DFT results

Q: What does r2SCAN+SOC give for valence-band holes in B4 Bi1 O12 Sc3 (R32)?
A: The 900 K Seebeck coefficient when doped to 1e+18 carriers per cubic centimeter is 784 μV K⁻¹, the 900 K Seebeck coefficient when doped to 1e+19 carriers per cubic centimeter is 586 μV K⁻¹, the 900 K Seebeck coefficient when doped to 1e+20 carriers per cubic centimeter is 388 μV K⁻¹ and the 900 K Seebeck coefficient when doped to 1e+21 carriers per cubic centimeter is 188 μV K⁻¹.

Q: What does r2SCAN+SOC give for n-type carriers in ordered Ba0.5Sr0.5ZrO3 (Cmmm)?
A: The 900 K Seebeck coefficient when doped to 1e+18 carriers per cubic centimeter is -662 μV K⁻¹, the 900 K Seebeck coefficient when doped to 1e+19 carriers per cubic centimeter is -464 μV K⁻¹, the 900 K Seebeck coefficient when doped to 1e+20 carriers per cubic centimeter is -274 μV K⁻¹ and the 900 K Seebeck coefficient when doped to 1e+21 carriers per cubic centimeter is -122 μV K⁻¹.

Task: estimate the r2SCAN+SOC result for valence-band holes in bismuth triiodide (P-31m) (remark: The undoped crystal's own electrons and holes change the coefficient by 10 μV/K or more up to 10¹⁸ per cm³ at 900 K, and the second set's often at heavier doping and lower temperature too. Those values hang on the gap, and on giving electrons and holes the same relaxation time. r2SCAN usually makes a gap too narrow. HSE06 gives these bands a gap of 1.53 eV).
Answer: 900 K Seebeck coefficient when doped to 1e+18 carriers per cubic centimeter 752 μV K⁻¹, 900 K Seebeck coefficient when doped to 1e+19 carriers per cubic centimeter 582 μV K⁻¹, 900 K Seebeck coefficient when doped to 1e+20 carriers per cubic centimeter 384 μV K⁻¹ and 900 K Seebeck coefficient when doped to 1e+21 carriers per cubic centimeter 192 μV K⁻¹

Task: estimate the HSE06+SOC result for valence-band holes in Ge1 Ni1 Pt2 (Fmmm).
Answer: 900 K Seebeck coefficient when doped to 1e+18 carriers per cubic centimeter 22 μV K⁻¹, 900 K Seebeck coefficient when doped to 1e+19 carriers per cubic centimeter 22 μV K⁻¹, 900 K Seebeck coefficient when doped to 1e+20 carriers per cubic centimeter 26 μV K⁻¹ and 900 K Seebeck coefficient when doped to 1e+21 carriers per cubic centimeter 52 μV K⁻¹

Q: What does r2SCAN+SOC give for n-type carriers in Ba3 Hf2 O7 (I4/mmm)?
A: The 900 K Seebeck coefficient when doped to 1e+18 carriers per cubic centimeter is -708 μV K⁻¹, the 900 K Seebeck coefficient when doped to 1e+19 carriers per cubic centimeter is -510 μV K⁻¹, the 900 K Seebeck coefficient when doped to 1e+20 carriers per cubic centimeter is -315 μV K⁻¹ and the 900 K Seebeck coefficient when doped to 1e+21 carriers per cubic centimeter is -132 μV K⁻¹.

Q: What does HSE06+SOC give for valence-band holes in Ca1 Nb1 O4 (P-1) (remark: The holes are so heavy that they may hop rather than move in bands, which the calculation assumes)?
A: The 900 K Seebeck coefficient when doped to 1e+18 carriers per cubic centimeter is 800 μV K⁻¹, the 900 K Seebeck coefficient when doped to 1e+19 carriers per cubic centimeter is 602 μV K⁻¹, the 900 K Seebeck coefficient when doped to 1e+20 carriers per cubic centimeter is 403 μV K⁻¹ and the 900 K Seebeck coefficient when doped to 1e+21 carriers per cubic centimeter is 198 μV K⁻¹.

Q: What does r2SCAN+SOC give for valence-band holes in monazite-type calcium sulfate (P21/c) (remark: The holes are so heavy that they may hop rather than move in bands, which the calculation assumes)?
A: The 900 K Seebeck coefficient when doped to 1e+18 carriers per cubic centimeter is 839 μV K⁻¹, the 900 K Seebeck coefficient when doped to 1e+19 carriers per cubic centimeter is 640 μV K⁻¹, the 900 K Seebeck coefficient when doped to 1e+20 carriers per cubic centimeter is 442 μV K⁻¹ and the 900 K Seebeck coefficient when doped to 1e+21 carriers per cubic centimeter is 243 μV K⁻¹.

Q: What does HSE06+SOC give for valence-band holes in monoclinic germanium arsenide?
A: The 900 K Seebeck coefficient when doped to 1e+18 carriers per cubic centimeter is 513 μV K⁻¹, the 900 K Seebeck coefficient when doped to 1e+19 carriers per cubic centimeter is 394 μV K⁻¹, the 900 K Seebeck coefficient when doped to 1e+20 carriers per cubic centimeter is 200 μV K⁻¹ and the 900 K Seebeck coefficient when doped to 1e+21 carriers per cubic centimeter is 57 μV K⁻¹.

Q: What does HSE06+SOC give for n-type carriers in lautite (CuAsS) (Pnma)?
A: The 900 K Seebeck coefficient when doped to 1e+18 carriers per cubic centimeter is -188 μV K⁻¹, the 900 K Seebeck coefficient when doped to 1e+19 carriers per cubic centimeter is -408 μV K⁻¹, the 900 K Seebeck coefficient when doped to 1e+20 carriers per cubic centimeter is -264 μV K⁻¹ and the 900 K Seebeck coefficient when doped to 1e+21 carriers per cubic centimeter is -92 μV K⁻¹.

Task: estimate the HSE06 result for valence-band holes in Ir1 Nd1 Si3 (I4mm).
Answer: 900 K Seebeck coefficient when doped to 1e+18 carriers per cubic centimeter 8 μV K⁻¹, 900 K Seebeck coefficient when doped to 1e+19 carriers per cubic centimeter 8 μV K⁻¹, 900 K Seebeck coefficient when doped to 1e+20 carriers per cubic centimeter 8 μV K⁻¹ and 900 K Seebeck coefficient when doped to 1e+21 carriers per cubic centimeter 7 μV K⁻¹

Task: estimate the r2SCAN+SOC result for n-type carriers in Ba2 Cs1 Nb3 O10 (P4/mmm).
Answer: 900 K Seebeck coefficient when doped to 1e+18 carriers per cubic centimeter -528 μV K⁻¹, 900 K Seebeck coefficient when doped to 1e+19 carriers per cubic centimeter -330 μV K⁻¹ and 900 K Seebeck coefficient when doped to 1e+20 carriers per cubic centimeter -137 μV K⁻¹

Q: What does r2SCAN+SOC give for n-type carriers in C8H8BF2LiN2O4 (P21/m) (remark: The electrons are so heavy that they may hop rather than move in bands, which the calculation assumes)?
A: The 900 K Seebeck coefficient when doped to 1e+18 carriers per cubic centimeter is -769 μV K⁻¹, the 900 K Seebeck coefficient when doped to 1e+19 carriers per cubic centimeter is -570 μV K⁻¹, the 900 K Seebeck coefficient when doped to 1e+20 carriers per cubic centimeter is -371 μV K⁻¹ and the 900 K Seebeck coefficient when doped to 1e+21 carriers per cubic centimeter is -162 μV K⁻¹.

Task: estimate the HSE06+SOC result for valence-band holes in lanthanum vanadate (P21/c).
Answer: 900 K Seebeck coefficient when doped to 1e+18 carriers per cubic centimeter 806 μV K⁻¹, 900 K Seebeck coefficient when doped to 1e+19 carriers per cubic centimeter 607 μV K⁻¹, 900 K Seebeck coefficient when doped to 1e+20 carriers per cubic centimeter 409 μV K⁻¹ and 900 K Seebeck coefficient when doped to 1e+21 carriers per cubic centimeter 214 μV K⁻¹

Task: estimate the HSE06+SOC result for holes in Ba2Bi2O2S3 (C2/m).
Answer: 900 K Seebeck coefficient when doped to 1e+18 carriers per cubic centimeter 673 μV K⁻¹, 900 K Seebeck coefficient when doped to 1e+19 carriers per cubic centimeter 475 μV K⁻¹, 900 K Seebeck coefficient when doped to 1e+20 carriers per cubic centimeter 283 μV K⁻¹ and 900 K Seebeck coefficient when doped to 1e+21 carriers per cubic centimeter 113 μV K⁻¹

Task: estimate the r2SCAN+SOC result for n-type carriers in F3 I1 Sn2 (Cmcm).
Answer: 900 K Seebeck coefficient when doped to 1e+18 carriers per cubic centimeter -728 μV K⁻¹, 900 K Seebeck coefficient when doped to 1e+19 carriers per cubic centimeter -530 μV K⁻¹, 900 K Seebeck coefficient when doped to 1e+20 carriers per cubic centimeter -334 μV K⁻¹ and 900 K Seebeck coefficient when doped to 1e+21 carriers per cubic centimeter -150 μV K⁻¹

Q: What does HSE06+SOC give for holes in Li2CN2 (I4/mmm)?
A: The 900 K Seebeck coefficient when doped to 1e+18 carriers per cubic centimeter is 760 μV K⁻¹, the 900 K Seebeck coefficient when doped to 1e+19 carriers per cubic centimeter is 562 μV K⁻¹, the 900 K Seebeck coefficient when doped to 1e+20 carriers per cubic centimeter is 365 μV K⁻¹ and the 900 K Seebeck coefficient when doped to 1e+21 carriers per cubic centimeter is 179 μV K⁻¹.

Task: estimate the HSE06+SOC result for n-type carriers in Cd1 Cu2 Ge1 S2 Te2 (Fmm2).
Answer: 900 K Seebeck coefficient when doped to 1e+18 carriers per cubic centimeter -392 μV K⁻¹, 900 K Seebeck coefficient when doped to 1e+19 carriers per cubic centimeter -310 μV K⁻¹ and 900 K Seebeck coefficient when doped to 1e+20 carriers per cubic centimeter -143 μV K⁻¹

Q: What does r2SCAN+SOC give for valence-band holes in Cu1 Na5 O2 S1 (P4/mmm) (remark: The holes are so heavy that they may hop rather than move in bands, which the calculation assumes)?
A: The 900 K Seebeck coefficient when doped to 1e+18 carriers per cubic centimeter is 858 μV K⁻¹, the 900 K Seebeck coefficient when doped to 1e+19 carriers per cubic centimeter is 660 μV K⁻¹, the 900 K Seebeck coefficient when doped to 1e+20 carriers per cubic centimeter is 461 μV K⁻¹ and the 900 K Seebeck coefficient when doped to 1e+21 carriers per cubic centimeter is 263 μV K⁻¹.

Task: estimate the HSE06+SOC result for valence-band holes in Ag1 F5 Ge1 (C2/c) (remark: The holes are so heavy that they may hop rather than move in bands, which the calculation assumes).
Answer: 900 K Seebeck coefficient when doped to 1e+18 carriers per cubic centimeter 900 μV K⁻¹, 900 K Seebeck coefficient when doped to 1e+19 carriers per cubic centimeter 702 μV K⁻¹, 900 K Seebeck coefficient when doped to 1e+20 carriers per cubic centimeter 504 μV K⁻¹ and 900 K Seebeck coefficient when doped to 1e+21 carriers per cubic centimeter 304 μV K⁻¹

Task: estimate the HSE06+SOC result for n-type carriers in copper tantalum telluride (P-43m).
Answer: 900 K Seebeck coefficient when doped to 1e+18 carriers per cubic centimeter -734 μV K⁻¹, 900 K Seebeck coefficient when doped to 1e+19 carriers per cubic centimeter -536 μV K⁻¹, 900 K Seebeck coefficient when doped to 1e+20 carriers per cubic centimeter -339 μV K⁻¹ and 900 K Seebeck coefficient when doped to 1e+21 carriers per cubic centimeter -147 μV K⁻¹

Task: estimate the HSE06+SOC result for n-type carriers in O22 Si4 Sr4 Ti5 (C2/m).
Answer: 900 K Seebeck coefficient when doped to 1e+18 carriers per cubic centimeter -616 μV K⁻¹, 900 K Seebeck coefficient when doped to 1e+19 carriers per cubic centimeter -418 μV K⁻¹, 900 K Seebeck coefficient when doped to 1e+20 carriers per cubic centimeter -220 μV K⁻¹ and 900 K Seebeck coefficient when doped to 1e+21 carriers per cubic centimeter -50 μV K⁻¹

Q: What does HSE06+SOC give for n-type carriers in arsenic pentasulfide (C2/c)?
A: The 900 K Seebeck coefficient when doped to 1e+18 carriers per cubic centimeter is -732 μV K⁻¹, the 900 K Seebeck coefficient when doped to 1e+19 carriers per cubic centimeter is -534 μV K⁻¹, the 900 K Seebeck coefficient when doped to 1e+20 carriers per cubic centimeter is -337 μV K⁻¹ and the 900 K Seebeck coefficient when doped to 1e+21 carriers per cubic centimeter is -148 μV K⁻¹.

Q: What does r2SCAN+SOC give for valence-band holes in Be1 Mg1 P4 Sn2 (I-4)?
A: The 900 K Seebeck coefficient when doped to 1e+18 carriers per cubic centimeter is 699 μV K⁻¹, the 900 K Seebeck coefficient when doped to 1e+19 carriers per cubic centimeter is 502 μV K⁻¹, the 900 K Seebeck coefficient when doped to 1e+20 carriers per cubic centimeter is 308 μV K⁻¹ and the 900 K Seebeck coefficient when doped to 1e+21 carriers per cubic centimeter is 136 μV K⁻¹.

Q: What does r2SCAN+SOC give for n-type carriers in Ba1 Mg4 Si3 (P4/mmm) (remark: The undoped crystal's own electrons and holes change the coefficient by 10 μV/K or more up to 10²⁰ per cm³ at 300 K, up to 10²⁰ at 600 K and up to 10²⁰ at 900 K, and the second set's often at heavier doping and lower temperature too. Those values, of which some even have their sign reversed, hang on the overlap, and on giving electrons and holes the same relaxation time. r2SCAN can close a real gap. HSE06 gives these bands no gap)?
A: The 900 K Seebeck coefficient when doped to 1e+18 carriers per cubic centimeter is 42 μV K⁻¹, the 900 K Seebeck coefficient when doped to 1e+19 carriers per cubic centimeter is 41 μV K⁻¹, the 900 K Seebeck coefficient when doped to 1e+20 carriers per cubic centimeter is 28 μV K⁻¹ and the 900 K Seebeck coefficient when doped to 1e+21 carriers per cubic centimeter is -53 μV K⁻¹.

Q: What does r2SCAN+SOC give for n-type carriers in ordered In0.75Al0.25P (P-43m)?
A: The 900 K Seebeck coefficient when doped to 1e+18 carriers per cubic centimeter is -441 μV K⁻¹, the 900 K Seebeck coefficient when doped to 1e+19 carriers per cubic centimeter is -261 μV K⁻¹ and the 900 K Seebeck coefficient when doped to 1e+20 carriers per cubic centimeter is -182 μV K⁻¹.

Task: estimate the HSE06+SOC result for n-type carriers in In1 S4 Sb1 (P2/m).
Answer: 900 K Seebeck coefficient when doped to 1e+18 carriers per cubic centimeter -606 μV K⁻¹, 900 K Seebeck coefficient when doped to 1e+19 carriers per cubic centimeter -426 μV K⁻¹, 900 K Seebeck coefficient when doped to 1e+20 carriers per cubic centimeter -234 μV K⁻¹ and 900 K Seebeck coefficient when doped to 1e+21 carriers per cubic centimeter -91 μV K⁻¹

Task: estimate the HSE06+SOC result for electrons in Cu3PO4 (I-42m).
Answer: 900 K Seebeck coefficient when doped to 1e+18 carriers per cubic centimeter -528 μV K⁻¹, 900 K Seebeck coefficient when doped to 1e+19 carriers per cubic centimeter -334 μV K⁻¹ and 900 K Seebeck coefficient when doped to 1e+20 carriers per cubic centimeter -153 μV K⁻¹

Q: What does r2SCAN+SOC give for n-type carriers in copper zinc silicon selenide (I-4)?
A: The 900 K Seebeck coefficient when doped to 1e+18 carriers per cubic centimeter is -405 μV K⁻¹, the 900 K Seebeck coefficient when doped to 1e+19 carriers per cubic centimeter is -222 μV K⁻¹ and the 900 K Seebeck coefficient when doped to 1e+20 carriers per cubic centimeter is -121 μV K⁻¹.

Q: What does HSE06+SOC give for holes in AlVO4 (P63mc)?
A: The 900 K Seebeck coefficient when doped to 1e+18 carriers per cubic centimeter is 854 μV K⁻¹, the 900 K Seebeck coefficient when doped to 1e+19 carriers per cubic centimeter is 656 μV K⁻¹, the 900 K Seebeck coefficient when doped to 1e+20 carriers per cubic centimeter is 457 μV K⁻¹ and the 900 K Seebeck coefficient when doped to 1e+21 carriers per cubic centimeter is 258 μV K⁻¹.

Q: What does HSE06+SOC give for valence-band holes in lithium hydrogen sulfate (P21/c) (remark: The holes are so heavy that they may hop rather than move in bands, which the calculation assumes)?
A: The 900 K Seebeck coefficient when doped to 1e+18 carriers per cubic centimeter is 895 μV K⁻¹, the 900 K Seebeck coefficient when doped to 1e+19 carriers per cubic centimeter is 697 μV K⁻¹, the 900 K Seebeck coefficient when doped to 1e+20 carriers per cubic centimeter is 499 μV K⁻¹ and the 900 K Seebeck coefficient when doped to 1e+21 carriers per cubic centimeter is 300 μV K⁻¹.

Q: What does HSE06+SOC give for n-type carriers in zinc titanium nitride (I-42d)?
A: The 900 K Seebeck coefficient when doped to 1e+18 carriers per cubic centimeter is -586 μV K⁻¹, the 900 K Seebeck coefficient when doped to 1e+19 carriers per cubic centimeter is -389 μV K⁻¹, the 900 K Seebeck coefficient when doped to 1e+20 carriers per cubic centimeter is -200 μV K⁻¹ and the 900 K Seebeck coefficient when doped to 1e+21 carriers per cubic centimeter is -63 μV K⁻¹.

Task: estimate the HSE06 result for valence-band holes in Na1 Nd1 S2 (R-3m).
Answer: 900 K Seebeck coefficient when doped to 1e+18 carriers per cubic centimeter 785 μV K⁻¹, 900 K Seebeck coefficient when doped to 1e+19 carriers per cubic centimeter 586 μV K⁻¹, 900 K Seebeck coefficient when doped to 1e+20 carriers per cubic centimeter 389 μV K⁻¹ and 900 K Seebeck coefficient when doped to 1e+21 carriers per cubic centimeter 200 μV K⁻¹